DFT results

We ran PBEsol ΔSCF on r²SCAN+rVV10 geometries on a Ti atom (in Cl2Ti; bonded to 2 Cl, and to 3 N of the surface) of the adsorbed product of the step N-TiCl3* + H → N-TiCl2* + HCl (earlier: TiCl4 binds at N-H and loses Cl as HCl) on TiN(111), with a full layer of NH in the places of the next N (coverage 1.08 per nm²) (remark: its lab check passed, but had no case like this; an idealized termination; its calibration, in a metal, may not carry over; the product may have lower forms; less sure for a transition metal in a compound) and found that its core-level Ti 2p3/2 binding energy (from the Fermi level, calibrated to one measured line) is 455.26 eV.
We ran r²SCAN ΔSCF on r²SCAN+rVV10 geometries on a surface Ti atom (bonded to 8 Si, and to Cl and W of the adsorbate; level with the adsorbate-free surface's top heavy atom; one of 2 alike) beside reacted WCl6 (split into Cl3W (on Si and Ti) and 3 × Cl (on Ti)) on clean C54 TiSi$_2$(001) surface (coverage = 0.64/nm2) (remark: its lab check passed, but had no case like this; the thin slab distorts; the surface is metastable, as it has a lower form; its calibration, in a metal, may not carry over; other products may be lower) and found that its core-level Ti 2p3/2 binding energy (from the Fermi level, calibrated to one measured line) is 453.99 eV.
When a surface Ti atom (bonded to F and 4 O, and to O of the adsorbate; 1.8 Å below the adsorbate-free surface's top heavy atom) beside reacted MoO2Cl2 (turned into Cl2FMoO2 (with F from the slab, on F and Ti)) on fluorine-terminated anatase TiO$_2$(101) with 5.2 terminal and 5.2 bridging F atoms per square nanometre (coverage = 0.86/nm2) is calculated with r²SCAN ΔSCF on r²SCAN+rVV10 geometries (remark: its lab check passed, but had no case like this; its calibration, in a metal, may not carry over; other products may be lower; less sure, as electrons probably drifted into a level that the hole pulls down; functionals disagree widely; less sure for a transition metal in a compound), the core-level Ti 2p3/2 binding energy (from the vacuum level of the adsorbate-free surface, calibrated to one measured line) is 465.42 eV.
We ran RPBE ΔSCF on r²SCAN+rVV10 geometries on a surface Ti atom (bonded to H and 10 Ti, and to O and C of the adsorbate; 0.1 Å above the adsorbate-free surface's top heavy atom) beside reacted acetylacetone (enol) (split into C5H7O (on Ti), O (on Ti) and H (on Ti)) on pristine Ti(0001) (coverage = 0.84/nm2) (remark: its lab check passed, but had no case like this; other products may be lower) and found that its core-level Ti 2p3/2 binding energy (from the Fermi level, calibrated to one measured line) is 453.92 eV and its core-level Ti 2p3/2 binding-energy shift (relative to the substrate's own line) is 0.19 eV.